Computed values

PBEsol run on hexagonal SrPdSb (No. 187), (11-20) face, slab thickness = 9.1 Å finished: density of states N(E) averaged over approximately EF ± 0.2 eV = 0.707 states/eV per atom
r2SCAN run on monoclinic In3Ga2Al3P8 (No. 6), neutral antisite Ga on the Al sublattice (GaAl) (site 3 of 3), simulation box of 32 atoms finished: calculated largest energy gap near the Fermi level = 1.576 eV, calculated gap between the highest occupied and lowest unoccupied levels = 1.576 eV
r2SCAN+D3(BJ)-ATM run on cubic CaAg2In (No. 225), (110) face, slab thickness = 9.8 Å finished: surface energy σ = 0.9 J m-2
r2SCAN run on rhombohedral Rh3Bi2S2 (No. 166), Mn at the Rh position (MnRh), substituted fraction x = 1/12 finished: unit-cell parameter a = 5.930 Å, cell length c = 13.40 Å, average distance from the impurity site to the 2 nearest atoms = 2.282 Å, change in average atomic volume = 0.712 %
r2SCAN run on tetragonal IrPt (No. 129), (100) face, slab thickness = 6.8 Å finished: avg. NN distance rNN = 2.606 Å, geometric slab thickness excluding atomic radii = 5.255 Å, shortest nearest-neighbor distance = 2.576 Å
PBEsol run on La2NBi, slab model of the (100) surface, t ≈ 7 Å, outermost La atoms replaced with In finished: workfunction = 3.6 eV
LDA run on triclinic NbSe2IBr (No. 2) (remark: doubtful: it includes the strain energy of another functional's geometry) finished: ΔHf = -0.9 eV atom⁻¹
PBEsol run on rhombohedral Ba2Bi2NiTe2O12 (No. 148) finished: calculated E_gap = 0.8 eV
PBEsol run on cubic Cr6InSi (No. 200), neutral vacant Si site (VSi), simulation box of 32 atoms finished: density of states N(E) averaged over approximately EF ± 0.4 eV = 0.748 states/eV per atom
DSH run on trigonal SiBi4Te7 (No. 164) finished: calculated largest energy gap near the Fermi level = 0.798 eV, calculated gap between the highest occupied and lowest unoccupied levels = 0.798 eV
SevenNet-0 (machine-learned potential) run on triclinic CaPd2Au10 (No. 2), neutral native Pd interstitial (Pd_i), 26-atom supercell, elemental reference states finished: formation enthalpy = 0.6 eV
GAM run on Cu7Zn2 (P-62m), (10-10) surface, 12.0 Å film finished: workfunction = 4.5 eV
PBEsol+DMFT run on cubic VWMoRu (No. 216), (110) face, slab thickness = 4.3 Å finished: highest long-lived on-site d-electron moment in the paramagnetic (PM) phase = 0.193 Bohr magnetons, maximum instantaneous local moment of a d shell = 1.870 Bohr magnetons, quasi-particle mass in units of the bare band mass = 1.151
PBEsol+DMFT run on hexagonal CoS finished: highest long-lived on-site d-electron moment in the paramagnetic (PM) phase = 0.286 Bohr magnetons, maximum instantaneous local moment of a d shell = 1.415 Bohr magnetons, quasi-particle mass in units of the bare band mass = 1.591
SCAN+rVV10 run on cubic Ba2ZrTiO6 (No. 225), neutral native Ti interstitial (Ti_i), 40-atom supercell, elemental reference states (remark: doubtful: it includes the strain energy of another functional's geometry) finished: formation enthalpy = 4.9 eV
r2SCAN+SOC run on Ti2NbSb (P4/mmm) finished: volume per atom = 18 Å3/atom
r2SCAN run on VPdAu (I4mm) finished: softest optical mode frequency at q = 0 (negative if unstable) = 92.03 1/cm
WC run on hexagonal Ti4GaC3 (No. 194) finished: density of states N(E) averaged over approximately EF ± 0.4 eV = 0.269 states/eV per atom
MS0 run on cubic Zn3N2, As at the N position (AsN) (site 2 of 2), substituted fraction x = 1/16 (remark: doubtful: it includes the strain energy of another functional's geometry) finished: substitution energy = 0.7 eV
AM05 run on hexagonal MgTi2C (No. 194), (10-10) face, slab thickness = 13.3 Å finished: workfunction = 2.4 eV
HSE06 run on tetragonal Y2Pd2Ga (No. 127), neutral antisite Pd on the Ga sublattice (PdGa), simulation box of 30 atoms finished: density of states N(E) averaged over approximately EF ± 0.4 eV = 0.454 states/eV per atom
r2SCAN-L run on trigonal CsNaCd2Sb2 (No. 164) finished: density of states N(E) averaged over approximately EF ± 0.2 eV = 0.057 states/eV per atom
PET-OMat-S (machine-learned potential) run on monoclinic GeCu2O4 (No. 15), Pb at the Ge position (PbGe), substituted fraction x = 1/4 finished: substitution energy = 2.3 eV
PBEsol+DMFT run on monoclinic MgMnF4 (No. 15), (001) face, slab thickness = 7.3 Å finished: highest long-lived on-site d-electron moment in the paramagnetic (PM) phase = 4.923 Bohr magnetons, maximum instantaneous local moment of a d shell = 4.930 Bohr magnetons
r2SCAN run on tetragonal WRhPtNi (No. 119), neutral vacant Ni site (VNi), 32-atom supercell, elemental reference states finished: formation enthalpy = 1.4 eV
HISS run on Cs2NiBr5 (I4mm), (100) surface, 7.5 Å film finished: largest on-site spin moment = 1.269 Bohr magnetons
HISS run on monoclinic Tl2ReCl2Br4 (No. 12) (remark: not the ground state) finished: calculated E_gap = 3.1 eV
r2SCAN+rVV10 run on tetragonal Au12AgZn3 (No. 123), neutral native Au interstitial (Au_i), simulation box of 32 atoms (remark: doubtful) finished: density of states N(E) averaged over approximately EF ± 0.4 eV = 0.254 states/eV per atom
PBEsol+D3 run on monoclinic AgCdInSe3 (No. 8), (010) face, slab thickness = 10.7 Å (remark: doubtful: it includes the strain energy of another functional's geometry) finished: surface energy σ = 0.5 J m-2
HSE06 run on tetragonal ScNiCu (No. 107) finished: density of states N(E) averaged over approximately EF ± 0.4 eV = 0.492 states/eV per atom
PBEsol run on La2NiZnO6 (R-3), (11-20) surface, 5.5 Å film finished: surface energy σ = 1.1 J m-2
PBEsol run on tetragonal La2Au4ZnGa3 (No. 115), Li at the Ga position (LiGa) (5-fold site), substituted fraction x = 1/12 (remark: doubtful) finished: substitution energy = 0.6 eV